Calculated properties

K2Pb2Ti2O7 (space group P-3); r2SCAN; energy separation between the two highest valence bands: 0.42 eV
Ca2Ir3Ga (space group R-3m); r2SCAN; real part of the dielectric function at 633 nm: -8.1; Im(ε) at 633 nm: 23